Simulation summary

AuCuSnBi (Pmm2) was studied in GGA-PBEsol (remark: doubtful: it includes the strain energy of another functional's geometry), where its formation energy equals -0.03 eV/atom.
Within PBE0@PBE, Zn2SSe (P3m1) is found to have a calculated lowest direct band-gap energy E_dir of 3.136 eV.
Ba2ScNbO6 (P4/mmm) (under biaxial strain of -3% in the (001) plane) was studied in PET-OMat-S (machine-learned potential), where its elastic strain energy equals 27.08 meV per atom and its avg. in-plane stress (+ = tension) equals -10.56 GPa.
Within MACE-MPA-0 (machine-learned potential), BaGeO2S (P4/mmm) is found to have a lowest zone-center optical phonon frequency (negative if imaginary) of -295.8 cm^-1.